Calculations on orthorhombic Ru2SrBaO6 (Amm2) (+1% equibiaxial strain in (010)) with PBEsol yield an atomic volume of 13 A^3/atom.
Calculations on monoclinic Zn2As3I (C2/c) with PBE yield a D_calc of 5.484 g/cm3, an average distance from each atom to its closest neighbor of 2.536 Å, a cell length a of 8.090 Å, a b-axis lattice constant of 9.375 Å, a unit-cell parameter c of 7.820 Å and a conventional-cell β of 99.89 deg.
Calculations on rhombohedral Sc2GaInN4 (R3m) (+3% equibiaxial strain in (0001)) with PBE yield an electron effective mass of 0.18 m_e.
Calculations on TaNbCo4 (F-43m) with MACE-MPA-0 (machine-learned potential) yield a GH of 77.15 GPa, a Young's modulus (Voigt–Reuss–Hill average) of 209.1 GPa, an elastic modulus C11 of 331.0 GPa, an elastic modulus C12 of 195.2 GPa, an elastic modulus C44 of 84.03 GPa and a νH of 0.355.
With LDA, we obtain for Ti4C3 (R-3m) a D(E) averaged from about 0.2 eV below to about 0.2 eV above EF of 0.742 states/eV per atom.
Calculations on monoclinic AlMnW2O8 (Pc) with PBE+U yield an enthalpy of formation of -2.4 eV per atom.
With PBEsol, we obtain for WMo3Se8 (Pmm2) (on the lattice of WMo3S8) a computed minimum direct energy gap of 0.789 eV.
With SevenNet-0 (machine-learned potential), we obtain for orthorhombic B3Al2Sb5 (Imm2) a bulk modulus B0 of 78 GPa.